transition-state theory on r2SCAN+rVV10 gives the reaction [C4H10O3Si]H* + HfCp(NMe2)3 → [C4H10O3Si]Hf(C5H5)(NMe2)2* + HNMe2 (HfCp(NMe2)3 = (cyclopentadienyl)tris(dimethylamido)hafnium) at a full inhibitor layer of butyltrihydroxysilane (bound by Si(nBu)(OH)3 → SiC4H11O3* + ½ H2; 5.1 per nm²), less one molecule per cell, on bare Ru(0001) (1.57 nm² cell, gas at 10 Pa) (remark: not checked against measurements; a product has no bond to the surface, and might desorb; an unconfirmed saddle; the reference layer relaxed to a lower form; the separated products may be too high; with estimated vibrations) a base-10 logarithm of the per-site net rate in s⁻¹ at 150 °C, assuming no competing reactions of -15.4, a base-10 logarithm of the per-site net rate in s⁻¹ at 250 °C, assuming no competing reactions of -13.8 and a base-10 logarithm of the per-site net rate in s⁻¹ at 350 °C, assuming no competing reactions of -12.6.
transition-state theory on optB88-vdW//r2SCAN+rVV10 gives the reaction Ta(NtBu)(NMe2)3 → C10H26N4Ta* + H* (by C-H scission; Ta(NtBu)(NMe2)3 = (tert-butylimido)tris(dimethylamido)tantalum) at a full inhibitor layer of aniline (bound by aniline → C6H6N* + ½ H2; 2.7 per nm²) on bare W(110) slab (1.48 nm² slab cell, gas phase at 10 Pa) (remark: not checked against measurements; a product has no bond to the surface, and might desorb; an unconfirmed saddle; assumes that the H is carried off; the inhibitors move aside, over an unknown barrier; with estimated vibrations) a base-10 logarithm of the per-site net rate in s⁻¹ at 150 °C, assuming no competing reactions of -6.0, a base-10 logarithm of the per-site net rate in s⁻¹ at 250 °C, assuming no competing reactions of -6.2 and a base-10 logarithm of the per-site net rate in s⁻¹ at 350 °C, assuming no competing reactions of -6.3.
transition-state theory on optB88-vdW//r2SCAN+rVV10 gives the reaction MoOF4 → MoF4* + O* at a full inhibitor layer of acetic acid (bound by AcOH → C2H3O* + O* + ½ H2; 3.9 per nm²) on bare Mo(110) slab (1.54 nm² slab cell, gas phase at 10 Pa) (remark: not checked against measurements; no saddle was found; the product can fall back, so it assumes a further step that takes 1 s; the products lie above the transition state; with estimated vibrations) a base-10 logarithm of the per-site net rate in s⁻¹ at 250 °C, assuming no competing reactions of -1.8, a base-10 logarithm of the per-site net rate in s⁻¹ at 400 °C, assuming no competing reactions of -3.1 and a base-10 logarithm of the per-site net rate in s⁻¹ at 550 °C, assuming no competing reactions of -4.9.
transition-state theory on optB88-vdW//r2SCAN+rVV10 predicts that the reaction N-H* + Hf(NMe2)4 → N-Hf(NMe2)3* + HNMe2 (Hf(NMe2)4 = tetrakis(dimethylamido)hafnium) at a full inhibitor layer of benzoic acid (bound by PhCOOH + NH2* → C7H5O2* + NH3; 4.3 per nm²), less one molecule per cell, on a-Si3N4 surface bearing 4.3 NH2 groups and 4.3 NH groups per nm² (1.16 nm² slab cell, gas phase at 10 Pa) (remark: not checked against measurements; a higher saddle may lie on the way; its edge-sharing tetrahedra may be unusually reactive; one patch of a glass that a learned potential made; the slab has a lower form; with estimated vibrations) has a base-10 logarithm of the per-site net rate in s⁻¹ at 150 °C, assuming no competing reactions of -41.8, a base-10 logarithm of the per-site net rate in s⁻¹ at 250 °C, assuming no competing reactions of -35.1 and a base-10 logarithm of the per-site net rate in s⁻¹ at 350 °C, assuming no competing reactions of -30.5.
transition-state theory on r2SCAN+rVV10 predicts that the reaction O-H* + HfCl4 → O-HfCl3* + HCl at a full inhibitor layer of trimethoxy(propyl)silane (bound by Si(nPr)(OMe)3 + H* → SiC5H13O2* + CH4O; 2.0 per nm²) on amorphous TiO2 with 4.1 OH/nm² (1.46 nm² slab cell, gas phase at 10 Pa) (remark: not checked against measurements; from a constrained structure, not a true saddle; one patch of a glass that a learned potential made; the rate leaves out the wait in a deeper state, so may be far too fast; the top may be a constrained point on the way into the layer; with estimated vibrations) has a base-10 logarithm of the per-site net rate in s⁻¹ at 250 °C, assuming no competing reactions of 3.6 and a base-10 logarithm of the per-site net rate in s⁻¹ at 350 °C, assuming no competing reactions of 3.6.
transition-state theory on r2SCAN+rVV10 predicts that the reaction Hf(NMe2)4 → Hf(NMe2)3* + NMe2* (Hf(NMe2)4 = tetrakis(dimethylamido)hafnium) at a full inhibitor layer of butanethiol (bound by BuSH → C4H9S* + H*; 4.4 per nm²), less one molecule per cell, on clean NiSi(010) (Pnma setting, b the shortest axis) (1.13 nm² slab cell, gas phase at 10 Pa) (remark: not checked against measurements; crowded by its periodic images; from a constrained structure, not a true saddle; the final products' energy is unknown; the reference layer relaxed to a lower form; the slab has a lower form; with estimated vibrations) has a base-10 logarithm of the per-site net rate in s⁻¹ at 150 °C, assuming no competing reactions of -44.6, a base-10 logarithm of the per-site net rate in s⁻¹ at 250 °C, assuming no competing reactions of -37.4 and a base-10 logarithm of the per-site net rate in s⁻¹ at 350 °C, assuming no competing reactions of -32.5.
transition-state theory on rev-vdW-DF2//r2SCAN+rVV10 predicts that the reaction HfCl4 → HfCl3* + Cl* at a full inhibitor layer of pyridine (bound by pyridine → C5H4N* + ½ H2; 5.2 per nm²) on bare c-TaN(100) (distorted) (1.54 nm² slab cell, gas phase at 10 Pa) (remark: not checked against measurements; from a constrained structure, not a true saddle; its electronic state is in doubt; the ideal slab's distortion is peculiar to this cell; the product can fall back, so it assumes a further step that takes 1 s; the reference layer relaxed to a lower form; the top may be a constrained point on the way into the layer; with estimated vibrations) has a base-10 logarithm of the per-site net rate in s⁻¹ at 150 °C, assuming no competing reactions of -35.2, a base-10 logarithm of the per-site net rate in s⁻¹ at 250 °C, assuming no competing reactions of -31.2 and a base-10 logarithm of the per-site net rate in s⁻¹ at 350 °C, assuming no competing reactions of -28.5.
transition-state theory on optB88-vdW//r2SCAN+rVV10 predicts that the reaction O-H* + Ru(EtCp)2 → O-Ru(EtCp)* + EtCpH (Ru(EtCp)2 = bis(ethylcyclopentadienyl)ruthenium) at a full inhibitor layer of benzoic acid (bound by PhCOOH + OH* → C7H5O2* + H2O; 3.4 per nm²) on amorphous SiO2 with 4.1 OH/nm² (1.45 nm² slab cell, gas phase at 10 Pa) (remark: not checked against measurements; from a constrained structure, not a true saddle; one patch of a glass that a learned potential made; the final products' energy is unknown; the slab has a lower form; with estimated vibrations) has a base-10 logarithm of the per-site net rate in s⁻¹ at 150 °C, assuming no competing reactions of -72.4, a base-10 logarithm of the per-site net rate in s⁻¹ at 250 °C, assuming no competing reactions of -59.2 and a base-10 logarithm of the per-site net rate in s⁻¹ at 350 °C, assuming no competing reactions of -50.2.
transition-state theory on rev-vdW-DF2//r2SCAN+rVV10 gives the reaction [C2H5O]* + MoO2Cl2 → Cl* + [C2H5O]MoO2Cl at a full inhibitor layer of ethanol (bound by EtOH + OH* → C2H5O* + H2O; 3.4 per nm²), less one molecule per cell, on model native oxide of Mo: a-MoO3, 4.1 OH nm⁻² (1.46 nm² slab cell, gas phase at 10 Pa) (remark: not checked against measurements; from a constrained structure, not a true saddle; in the adsorbed product the ligand only bridges to the surface; one patch of a glass that a learned potential made; the constraint may raise the top; the products lie above the transition state; with estimated vibrations) a base-10 logarithm of the per-site net rate in s⁻¹ at 250 °C, assuming no competing reactions of -0.2, a base-10 logarithm of the per-site net rate in s⁻¹ at 400 °C, assuming no competing reactions of -0.4 and a base-10 logarithm of the per-site net rate in s⁻¹ at 550 °C, assuming no competing reactions of -0.5.
transition-state theory on rev-vdW-DF2//r2SCAN+rVV10 predicts that the reaction O-H* + GaMe3 → O-GaMe2* + CH4 (GaMe3 = trimethylgallium) at a full inhibitor layer of aniline (bound by aniline + OH* → C6H6N* + H2O; 4.2 per nm²), less one molecule per cell, on amorphous HfO2 with 6.7 OH/nm² (1.19 nm² slab cell, gas phase at 10 Pa) (remark: not checked against measurements; one patch of a glass that a learned potential made; with estimated vibrations) has a base-10 logarithm of the per-site net rate in s⁻¹ at 150 °C, assuming no competing reactions of -3.7, a base-10 logarithm of the per-site net rate in s⁻¹ at 250 °C, assuming no competing reactions of -3.7 and a base-10 logarithm of the per-site net rate in s⁻¹ at 350 °C, assuming no competing reactions of -3.6.
transition-state theory on optB88-vdW//r2SCAN+rVV10 gives the reaction O-H* + MoCl5 → O-MoCl4* + HCl on hydroxylated wz-ZnO(0001) slab with a bridging OH surface density of 5.6 nm⁻² (1.08 nm² slab cell, gas phase at 10 Pa) (remark: r2SCAN+rVV10 missed its lab check on sticking probabilities; a higher saddle may lie on the way; includes a rearrangement of the surface; the polar slab has an unscreened field; the saddle may be that of another motion; with estimated vibrations) a base-10 logarithm of the per-site net rate in s⁻¹ at 150 °C, assuming no competing reactions of -5.0, a base-10 logarithm of the per-site net rate in s⁻¹ at 250 °C, assuming no competing reactions of -1.5, a base-10 logarithm of the per-site net rate in s⁻¹ at 350 °C, assuming no competing reactions of 0.9 and a base-10 logarithm of the per-site net rate in s⁻¹ at 450 °C, assuming no competing reactions of 2.6.
transition-state theory on rev-vdW-DF2//r2SCAN+rVV10 gives the reaction [C6H6N]* + Ru(EtCp)(dmpd) → dmpd* + [C6H6N]Ru(EtCp) (Ru(EtCp)(dmpd) = (2,4-dimethylpentadienyl)(ethylcyclopentadienyl)ruthenium) at a full inhibitor layer of aniline (bound by aniline → C6H6N* + ½ H2; 5.4 per nm²) on bare Cu(111) slab (1.48 nm² slab cell, gas phase at 10 Pa) (remark: not checked against measurements; a surface atom is drawn up, over an unknown barrier; from a constrained structure, not a true saddle; the final products' energy is unknown; with estimated vibrations) a base-10 logarithm of the per-site net rate in s⁻¹ at 150 °C, assuming no competing reactions of -41.0, a base-10 logarithm of the per-site net rate in s⁻¹ at 250 °C, assuming no competing reactions of -33.5 and a base-10 logarithm of the per-site net rate in s⁻¹ at 350 °C, assuming no competing reactions of -28.3.
transition-state theory on HSE06-D3(BJ)//r2SCAN+rVV10 gives the reaction O-H* + Hf(MeCp)2Me(OMe) → O-Hf(MeCp)2(OMe)* + CH4 (Hf(MeCp)2Me(OMe) = methoxo(methyl)bis(methylcyclopentadienyl)hafnium) on amorphous InGaZnO4 with 6.9 OH/nm² (1.16 nm² slab cell, gas phase at 10 Pa) (remark: r2SCAN+rVV10 missed its lab check on sticking probabilities; one patch of a glass that a learned potential made; the slab has a lower form) a base-10 logarithm of the per-site net rate in s⁻¹ at 150 °C, assuming no competing reactions of 4.1, a base-10 logarithm of the per-site net rate in s⁻¹ at 250 °C, assuming no competing reactions of 3.4, a base-10 logarithm of the per-site net rate in s⁻¹ at 350 °C, assuming no competing reactions of 2.1 and a base-10 logarithm of the per-site net rate in s⁻¹ at 450 °C, assuming no competing reactions of 1.0.
transition-state theory on optB88-vdW//r2SCAN+rVV10 gives the reaction Ru(EtCp)2 → C14H17Ru* + H* (by C-H scission; Ru(EtCp)2 = bis(ethylcyclopentadienyl)ruthenium) on 1 ML H(fcc)/Co(0001) (0.84 nm² slab cell, gas phase at 10 Pa) (remark: r2SCAN+rVV10 missed its lab check on sticking probabilities; another reaction may be faster; assumes that the H is carried off; crowded by its periodic images) a base-10 logarithm of the per-site net rate in s⁻¹ at 150 °C, assuming no competing reactions of -11.9, a base-10 logarithm of the per-site net rate in s⁻¹ at 250 °C, assuming no competing reactions of -9.5, a base-10 logarithm of the per-site net rate in s⁻¹ at 350 °C, assuming no competing reactions of -8.1 and a base-10 logarithm of the per-site net rate in s⁻¹ at 450 °C, assuming no competing reactions of -7.0.
transition-state theory on rev-vdW-DF2//r2SCAN+rVV10 gives the reaction Ru(C5H5)* + H2 → RuH(C5H5)* + H* (with that H on an atom that held the fragment) on amorphous Ta2O5 with 4.7 OH per nm² after RuCp2 chemisorption by O-H* + RuCp2 → O-Ru(C5H5)* + CpH (1.27 nm² slab cell, gas phase at 10 Pa) (remark: not checked against measurements; a bond of the adsorbed molecule is much longer than in the gas; one patch of a glass that a learned potential made; the adsorbed and transition states count from slightly different forms of the surface; the product can fall back, so it assumes a further step that takes 1 s; the slab has a lower form) a base-10 logarithm of the per-site net rate in s⁻¹ at 150 °C, assuming no competing reactions of -12.2, a base-10 logarithm of the per-site net rate in s⁻¹ at 250 °C, assuming no competing reactions of -11.9, a base-10 logarithm of the per-site net rate in s⁻¹ at 350 °C, assuming no competing reactions of -11.6 and a base-10 logarithm of the per-site net rate in s⁻¹ at 450 °C, assuming no competing reactions of -11.5.
transition-state theory on rev-vdW-DF2//r2SCAN+rVV10 gives the reaction Ru(EtCp)2 → Ru(EtCp)* + EtCp* (Ru(EtCp)2 = bis(ethylcyclopentadienyl)ruthenium) on bare Rh(111) slab (0.99 nm² slab cell, gas phase at 10 Pa) (remark: this method missed its lab check on sticking probabilities; a higher saddle may lie on the way; crowded by its periodic images; its electronic state is in doubt; r2SCAN+rVV10's magnetism here may be an artefact; the adsorbed molecule has a nearly broken bond) a base-10 logarithm of the per-site net rate in s⁻¹ at 150 °C, assuming no competing reactions of 4.2, a base-10 logarithm of the per-site net rate in s⁻¹ at 250 °C, assuming no competing reactions of 4.1, a base-10 logarithm of the per-site net rate in s⁻¹ at 350 °C, assuming no competing reactions of 4.1 and a base-10 logarithm of the per-site net rate in s⁻¹ at 450 °C, assuming no competing reactions of 4.0.
transition-state theory on rev-vdW-DF2//r2SCAN+rVV10 predicts that the reaction Mo(NtBu)2(NMe2)* + H2 → MoH(NtBu)(NHtBu)(NMe2)* on amorphous WO3 with 4.1 OH per nm² (a model of tungsten's native oxide), carrying the product of O-H* + Mo(NtBu)2(NMe2)2 → O-Mo(NtBu)2(NMe2)* + HNMe2 (1.46 nm² slab cell, gas phase at 10 Pa) (remark: not checked against measurements; one patch of a glass that a learned potential made; the precursor's own reaction is doubtful; the product can fall back, so it assumes a further step that takes 1 s; with estimated vibrations) has a base-10 logarithm of the per-site net rate in s⁻¹ at 150 °C, assuming no competing reactions of -15.6, a base-10 logarithm of the per-site net rate in s⁻¹ at 250 °C, assuming no competing reactions of -12.2, a base-10 logarithm of the per-site net rate in s⁻¹ at 350 °C, assuming no competing reactions of -11.4 and a base-10 logarithm of the per-site net rate in s⁻¹ at 450 °C, assuming no competing reactions of -11.5.
transition-state theory on r2SCAN+rVV10 predicts that the reaction [C4H10O3Si]H* + RuO4 → [C4H10O3Si]ORuO2(OH)* at a full inhibitor layer of butyltrihydroxysilane (bound by Si(nBu)(OH)3 → SiC4H11O3* + ½ H2; 5.6 per nm²) on bare TiN(100) slab (1.78 nm² slab cell, gas phase at 10 Pa) (remark: not checked against measurements; with estimated vibrations) has a base-10 logarithm of the per-site net rate in s⁻¹ at 150 °C, assuming no competing reactions of -7.7, a base-10 logarithm of the per-site net rate in s⁻¹ at 250 °C, assuming no competing reactions of -6.4 and a base-10 logarithm of the per-site net rate in s⁻¹ at 350 °C, assuming no competing reactions of -5.4.
transition-state theory on r2SCAN+rVV10 predicts that the reaction [C2H3O2]* + Hf(NMe2)4 → NMe2* + [C2H3O2]Hf(NMe2)3* (Hf(NMe2)4 = tetrakis(dimethylamido)hafnium) at a full inhibitor layer of acetic acid (bound by AcOH → C2H3O2* + ½ H2; 7.2 per nm²) on bare Pt(111) slab (1.67 nm² slab cell, gas phase at 10 Pa) (remark: not checked against measurements; a structure isn't fully relaxed; from a constrained structure, not a true saddle; the final products' energy is unknown; with estimated vibrations) has a base-10 logarithm of the per-site net rate in s⁻¹ at 150 °C, assuming no competing reactions of -37.6, a base-10 logarithm of the per-site net rate in s⁻¹ at 250 °C, assuming no competing reactions of -31.6 and a base-10 logarithm of the per-site net rate in s⁻¹ at 350 °C, assuming no competing reactions of -27.5.
transition-state theory on ωB97M-V//r2SCAN+rVV10 gives the reaction O-H* + Hf(OtBu)4 → O-Hf(OtBu)3* + tBuOH (Hf(OtBu)4 = tetrakis(tert-butoxo)hafnium) on a-Si2N2O with mixed termination (1.7 NH2 + 3.4 OH + 3.4 NH per nm²) (1.18 nm² slab cell, gas phase at 10 Pa) (remark: r2SCAN+rVV10 missed its lab check on sticking probabilities; a lower, reacted state exists; crowded by its periodic images; its edge-sharing tetrahedra may be unusually reactive; one patch of a glass that a learned potential made; the slab has a lower form) a base-10 logarithm of the per-site net rate in s⁻¹ at 150 °C, assuming no competing reactions of 4.1, a base-10 logarithm of the per-site net rate in s⁻¹ at 250 °C, assuming no competing reactions of 3.9, a base-10 logarithm of the per-site net rate in s⁻¹ at 350 °C, assuming no competing reactions of 2.7 and a base-10 logarithm of the per-site net rate in s⁻¹ at 450 °C, assuming no competing reactions of 1.5.
transition-state theory on HSE06-D3(BJ)//r2SCAN+rVV10 gives the reaction Ru(EtCp)(C7H8)* + H2 → RuH(C7H8)* + EtCpH on wurtzite CoO(0001) with 5.7 bridging OH per nm² (a model of cobalt's native oxide), carrying the product of Ru(EtCp)2 → C14H17Ru* + H* (by C-H scission, and then H2O leaves to the gas, taking the surface's OH with it) (1.40 nm² cell, gas at 10 Pa) (remark: not checked against measurements; a higher saddle may lie on the way; a lower path may exist; a spin crossing wasn't calculated; other bonds change too; the precursor's own reaction is doubtful) a base-10 logarithm of the per-site net rate in s⁻¹ at 150 °C, assuming no competing reactions of -23.9, a base-10 logarithm of the per-site net rate in s⁻¹ at 250 °C, assuming no competing reactions of -18.8, a base-10 logarithm of the per-site net rate in s⁻¹ at 350 °C, assuming no competing reactions of -15.3 and a base-10 logarithm of the per-site net rate in s⁻¹ at 450 °C, assuming no competing reactions of -12.8.
transition-state theory on optB88-vdW//r2SCAN+rVV10 predicts that the reaction O-[C4H12NSi]* + WF6 → O-WF5* + [C4H12NSi]F at a full inhibitor layer of bis(dimethylamino)dimethylsilane (bound by SiMe2(NMe2)2 + H* → SiC4H12N* + C2H7N; 1.8 per nm²) on amorphous Al2O3 with 7.2 OH per nm² (1.11 nm² cell, gas at 10 Pa) (remark: not checked against measurements; an unconfirmed saddle; one patch of a glass that a learned potential made; the slab has a lower form; with estimated vibrations) has a base-10 logarithm of the per-site net rate in s⁻¹ at 400 °C, assuming no competing reactions of -7.8 and a base-10 logarithm of the per-site net rate in s⁻¹ at 550 °C, assuming no competing reactions of -6.5.
transition-state theory on optB88-vdW//r2SCAN+rVV10 predicts that the reaction O-H* + Ru(cymene)(chd) → O-Ru(chd)(cymene·H)* (Ru(cymene)(chd) = (1,3-cyclohexadiene)(p-cymene)ruthenium) on hydroxylated m-ZrO2(-111) with 4.5 bridging OH/nm² (1.33 nm² slab cell, gas phase at 10 Pa) (remark: r2SCAN+rVV10 missed its lab check on sticking probabilities; a lower path may exist; the product can fall back, so it assumes a further step that takes 1 s; with estimated vibrations) has a base-10 logarithm of the per-site net rate in s⁻¹ at 150 °C, assuming no competing reactions of -15.3, a base-10 logarithm of the per-site net rate in s⁻¹ at 250 °C, assuming no competing reactions of -15.2, a base-10 logarithm of the per-site net rate in s⁻¹ at 350 °C, assuming no competing reactions of -15.2 and a base-10 logarithm of the per-site net rate in s⁻¹ at 450 °C, assuming no competing reactions of -15.2.
transition-state theory on optB88-vdW//r2SCAN+rVV10 predicts that the reaction MoH2(C5H5)* + H2 → MoH3* + CpH on AlN(0001), with NH2 on three in four of the top Al atoms and NH3 on the rest, carrying the product of N-H* + MoCp2H2 → N-MoH2(C5H5)* + CpH (1.00 nm² slab cell, gas phase at 10 Pa) (remark: not checked against measurements; a higher saddle may lie on the way; a spin crossing wasn't calculated; the polar slab has an unscreened field; the precursor's own reaction is doubtful; the product can fall back, so it assumes a further step that takes 1 s) has a base-10 logarithm of the per-site net rate in s⁻¹ at 150 °C, assuming no competing reactions of -13.5, a base-10 logarithm of the per-site net rate in s⁻¹ at 250 °C, assuming no competing reactions of -12.0, a base-10 logarithm of the per-site net rate in s⁻¹ at 350 °C, assuming no competing reactions of -11.6 and a base-10 logarithm of the per-site net rate in s⁻¹ at 450 °C, assuming no competing reactions of -9.2.